DFT results

Formula, Space group, Method, G [GPa], Modulus of elasticity in tension [GPa], Poisson's ratio ν, Mass density [g/cm^3], Bulk modulus (K) [GPa], Universal anisotropic index
RbGdW2O8, "C2/c, No. 15", r2SCAN, 46.4, 121, 0.30, 7.51, 98.0, 0.47